barium nickelate [P6_3cm, hexagonal] was studied in r2SCAN, where its computed band gap equals 1.68 eV.
Within r2SCAN, Ca3N [R-3c, rhombohedral] is found to have a computed band gap of 0.00 eV.
ordered Cs2Te1.5Se0.5S [P1, triclinic] was studied in DD-r2SCANH with spin-orbit coupling, where its computed band gap equals 2.09 eV.
Within HSE06, Ga2Se5 [C2, monoclinic] is found to have a computed band gap of 2.09 eV.